Calculated properties

Within PBEsol on rescaled r2SCAN geometries, interstitial Ar in Ti2AlC (space group P63/mmc) (most stable site, Ar next to 2 Ti and 3 Al, host Al displaced off the lattice sites, Ar taken from Ar gas) (remark: not checked against measurements) is found to have a solution energy E_sol excluding zero-point energy of 5.50 eV and a solution energy E_sol with r²SCAN ZPE of 5.54 eV.

Within r2SCAN+rVV10, one Ar atom in MgAl2O4 in non-crystalline form (lowest-energy solute site in one amorphous cell, centred 2.36 Å from the nearest atom of the solute-free host, minimum solute–host separation r(Ar–Mg) = 2.55 Å) (remark: not checked against measurements; a learned potential made the glass; bonds of the glass change) is found to have an E(host + dissolved gas) − E(host) − E(free gas) of 0.70 eV and a zero-point energy correction to the solution energy of 0.03 eV.

Bi_Ti in orthorhombic titanium disilicide (space group #70) was studied in RPBE on r2SCAN geometries (remark: not checked against measurements), where its defect formation energy of dissolved Bi, chemical potentials fixed by bulk Bi and bulk Ti equals 5.77 eV.

ruthenium interstitial in amorphous GeO2 (q = 0, average of the lowest-energy sites of the cells) was studied in r2SCAN (remark: not checked against measurements; a learned potential made the glass), where its solution energy relative to bulk Ru equals 2.53 eV and its solution energy with a gas-phase Ru atom as reference equals -3.75 eV.

Within RPBE on r2SCAN geometries, Pd on Ti's site in RuTi (space group Pm-3m) (rich limits set by the pure elements or spontaneous vacancies, ignoring other compounds) (remark: not checked against measurements; may not be converged with the cell's size) is found to have a heat of solution of bulk palladium at the Ru-rich limit of 0.58 eV and a heat of solution of bulk palladium at the Ti-rich limit of 2.06 eV.

Within RPBE on r2SCAN geometries, Ni_Al in cubic rhodium aluminide (space group #221) (remark: not checked against measurements) is found to have a defect formation energy of dissolved Ni, chemical potentials fixed by bulk Ni and bulk Al of 1.58 eV.

Within r2SCAN, Ar_i in tetragonal ruthenium oxide (space group #136) (ground-state site, Ar next to 7 O and 1 Ru, Ru displaced from lattice positions, reference Ar(g)) (remark: not checked against measurements; run without spin, though r2SCAN would give the crystal moments; the small cell strains the interstitial, raising its energy) is found to have a solution energy E_sol excluding zero-point energy of 8.67 eV and a dissolution energy including zero-point vibrational energy of 8.73 eV.

Within PBEsol on r2SCAN geometries, In_Si in hexagonal niobium disilicide (space group #180) (chemical-potential range limited by precipitation of the pure elements or by vacancies forming spontaneously, without other compounds as competing phases) (remark: not checked against measurements) is found to have a heat of solution of bulk indium at the Nb-rich limit of 0.93 eV and a heat of solution of bulk indium at the Si-rich limit of 1.92 eV.

Within r2SCAN+rVV10 on r2SCAN geometries, molybdenum interstitial in amorphous Hf2Si2O5N2 (q = 0, average of the lowest-energy sites of the cells) (remark: not checked against measurements; a learned potential made the glass) is found to have a solution energy relative to bulk Mo of 2.95 eV and a solution energy with a gas-phase Mo atom as reference of -3.03 eV.

Within r2SCAN, V on Os's site in Os (space group P63/mmc) (remark: not checked against measurements) is found to have a solution energy of V relative to bulk V of -0.90 eV.

Pd_i in cubic trinickel silicide (space group #221) was studied in r2SCAN (remark: not checked against measurements; it pushes an atom of Ni off its site), where its solution energy of Pd relative to bulk Pd equals 3.94 eV.

Ru_Sc in cubic ScAl (space group #221) was studied in PBEsol on r2SCAN geometries (remark: not checked against measurements; may not be converged with the cell's size), where its defect formation energy of dissolved Ru, chemical potentials fixed by bulk Ru and bulk Sc equals 0.60 eV.

Ru interstitial in amorphous SiBCN with an H content of 8% (q = -1, midgap Fermi level, mean over the most stable site in each supercell) was studied in PBEsol on r2SCAN geometries (remark: not checked against measurements; the glass is a bond-switching model; charge or spin leaves the guest in some cells; the guest binds to a flaw of the glass in some cells; the glass settled further in some cells), where its solution energy relative to bulk Ru equals 2.36 eV and its solution energy with a gas-phase Ru atom as reference equals -5.40 eV.

magnesium interstitial in amorphous Na2Si2O5 (q = +2, midgap Fermi level, mean over the most stable site in each supercell) was studied in HSE06 on r2SCAN geometries (remark: not checked against measurements; a learned potential made the glass), where its solution energy with a gas-phase Mg atom as reference equals -4.88 eV.

Within PBEsol on rescaled r2SCAN geometries, B trapped at a vacancy of Nb in Nb4N3 (space group I4/mmm) (the lowest of the inequivalent Nb sites, B next to 5 Nb, including the vacancy's formation, B taken from B2H6 with release of H2, removed Nb referred to the pure element) (remark: not checked against measurements; a site further from the vacancy may bind it more) is found to have a solution energy E_sol excluding zero-point energy of 1.23 eV and a solution energy E_sol with r²SCAN ZPE of 0.91 eV.

Ga_i in tetragonal TiAlN2 (space group #141) (alloy with ordered site occupancies) was studied in PBEsol on r2SCAN geometries (remark: not checked against measurements; a lower, disordered structure isn't counted), where its solution energy of Ga relative to bulk Ga equals 10.68 eV.